DFT results

Gd/AlP(110) contact by r²SCAN → specific interfacial energy -2.22 J/m²
TiGe2/Cd2SeTe(001) contact by r²SCAN → specific interfacial energy 0.706 J/m²
Y/Ge(110) contact by r²SCAN → specific interfacial energy -2.59 J/m²
Y3Ge5 on Ge(001) by r²SCAN → specific interfacial energy 0.635 J/m²
Ru2Si/InGaP2(110) contact by r²SCAN → specific interfacial energy 0.434 J/m²
ScSi/Cd2SeTe(001) contact by r²SCAN → specific interfacial energy -0.335 J/m²
Lu/BP(001) contact by r²SCAN → specific interfacial energy -0.769 J/m²
Ru/Si(110) contact by r²SCAN → specific interfacial energy -0.0716 J/m²